crystal & space group & functional & highest phonon frequency [cm-1] & mean phonon frequency [cm-1] & Debye temperature of the mean phonon frequency [K] & widest phonon gap [cm-1] & zero point energy [meV/atom] & isochoric specific heat at 298 K [J/(g K)] \\
\hline
NaFeMo2O8 (sodium iron double molybdate) & C2/c, monoclinic & r2SCAN+U & 981 & 371 & 712 & 293 & 69.1 & 0.565 \\